Simulation summary

At the DFT (PBEsol) level, ordered Cd0.2Zn0.8Se [R3m, #160] shows a lattice constant a of 4.041 Å, a lattice constant c of 49.84 Å, a density of 5.432 g/cm³, a mean distance to the nearest neighbour of 2.455 Å, a shortest distance from Se to its first shell of neighbours of 2.432 Å and a longest distance from Se to its first shell of neighbours of 2.620 Å.
At the DFT (r2SCAN) level, Ni2CuSn [P3m1, #156] shows a density of states within about 0.4 eV of the Fermi level of 0.535 states/eV per atom.
According to DFT (PBEsol), In3Ag5O4 [C2/m, #12] (remark: doubtful: it relaxed to a cell whose proportions differ from the given one's by over 8%) has a density of states within about 0.4 eV of the Fermi level of 0.227 states/eV per atom.
At the LAK level, GaAlO3 [R3] (remark: doubtful) shows a hole mass (harmonic mean over directions) of 2.101 m_e.
According to EAM (force field), Fe6CoPd5 [P4/mmm, #123] has a lowest optical phonon at the zone centre (negative if imaginary) of 82.05 cm⁻¹.
According to DFT-LDA, Cr3AlN [Pm-3m, #221] (keeping the Cr3GaN lattice) has a magnetic moment of 0.00 μB per atom.
According to rigid-ion Morse (force field), GeSiO4 [Cmmm] (-2% biaxial strain in the (001) plane) (remark: without LO-TO splitting) has a highest zone-center phonon of 1042 cm⁻¹.
At the DFT (PBE) level, HgZnTe2 [P63mc] shows a lattice constant a of 4.533 Å, a lattice constant c of 14.88 Å, a density of 6.534 g/cm³ and a mean distance to the nearest neighbour of 2.731 Å.
According to DFT (PBEsol), molybdenum monophosphide [P63/mmc, #194] ((10-10)-plane biaxial strain: -1.5%) has a density of states within about 0.2 eV of the Fermi level of 0.424 states/eV per atom, an energy relative to the unstrained cell of 9.850 meV/atom and a mean in-plane stress, positive in tension of -7.389 GPa.
According to hybrid DFT (HSE06), InScNP [P3m1, #156] ((0001)-plane biaxial strain: +2.25%) has a computed smallest direct gap of 2.022 eV.
At the SevenNet-l3i5 (machine-learned potential) level, TlPbCl2Br [Pmma, #51] shows a volume of 38.8 Å³ per atom.
According to DFT (r2SCAN), SnSi4CGe4 [Cm, #8] ((001)-plane biaxial strain: +1.6%) has a longest distance from Sn to its first shell of neighbours of 2.259 Å and a strain normal to the (001) plane of -0.915 %.
At the DFT (r2SCAN) level, Cu2MnSnTe4 [I-42m, #121] shows a volume of 29.4 Å³ per atom.
According to HSE06@PBE, Li7TaO6 [R3] (+1.5% biaxial strain in the (0001) plane) has a computed smallest direct gap of 6.492 eV.
According to DFT (r2SCAN), PbSnS2 [P3m1, #156] has a hole mass (harmonic mean over directions) of 0.263 m_e.
At the vdW-DF level, ordered HgSe0.5Te0.5 [R-3m, #166] shows a volume of 28.7 Å³ per atom.